Computed values

ferroelectric KDP / DFT (r2SCAN) / hole effective mass along the a axis: 9.4 m₀ / effective hole mass along the crystallographic c axis: 18 m₀ / hole effective mass along the b axis: 40 m₀
Al8La3Pd3 [#71] / DFT (r2SCAN) / stiffness coefficient c11: 163 GPa / stiffness coefficient c12: 52.8 GPa / stiffness coefficient c13: 56.3 GPa / stiffness coefficient c22: 121 GPa / stiffness coefficient c23: 63.2 GPa / stiffness coefficient c33: 148 GPa
PrGeSi [Imma] / DFT (r2SCAN) / electric field gradient Vzz at Ge: -10.3 ×10²¹ V/m² / ηQ(Ge): 0.33 / magnitude of the Ge quadrupole coupling constant: 48.9 MHz / highest ν_NQR(Ge): 8.07 MHz / electric field gradient Vzz at Si: -2.43 ×10²¹ V/m² / ηQ(Si): 0.07
cesium uranyl nitrate [#167] / DFT (r2SCAN) / effective hole mass along the crystallographic c axis: 34 m₀